{"compound": "Cu(La) alloy at 800 K", "method": "r2SCAN", "intergranular segregation free energy [eV]": -1.87, "minimum segregation energy [eV]": -2.42, "excess volume per solute atom [Å3]": 22.4}
{"compound": "Cu(Bi) alloy at 750 K", "method": "r2SCAN", "intergranular segregation free energy [eV]": -1.03, "minimum segregation energy [eV]": -1.52, "excess volume per solute atom [Å3]": 16.3}